Simulation summary

At the HISS level, CrCo4Ga3 in P4/mmm (at 12 GPa) shows a magnetic moment per atom of 0.74 Bohr magnetons per atom. When CoCr0.25Ga0.75 (alloy) at ambient pressure is measured, the saturation moment per atom is 0.35 μB (0 K, quenched, bulk magnetic measurements).
At the WC level, Sr4CaS5 in I4/mmm shows a θD from elastic constants of 357.2 K.
At the DFT (PBEsol) level, Ruddlesden–Popper Sr3Ti2O7 (+1.5% biaxial strain in the (100) plane, other dimensions held) shows a strain energy Es of 5.856 meV per atom and an average in-plane normal stress (+ tensile, − compressive) of 5.040 GPa.
At the DFT (r2SCAN) level, SnSi2 in I4/mmm shows a density of states within about 0.2 eV of the Fermi energy of 0.452 states/eV per atom, a mean Fermi velocity ⟨vF⟩ of 12.55 10⁵ m/s and an energy relative to the Pm phase of 415.7 meV per atom.
At the evGW@r2SCAN level, Ag2AlGaS2Te2 in C2 shows a computed direct band gap of 2.124 eV.
According to EAM (force field), Mo6Al7 in R-3m (+1% uniaxial strain along [0001]) (remark: doubtful: it relaxed to a cell whose proportions differ from the given one's by over 8%) has a V/N of 16.3 Å³/atom.
According to DFT (PBEsol), spinel CdGa2O4 (at 4 GPa) has a hole eff. mass (directional harmonic avg.) of 1.443 m0.
At the DFT (PBEsol) level, InCoS2 in R-3m shows an incompressibility of 72 GPa.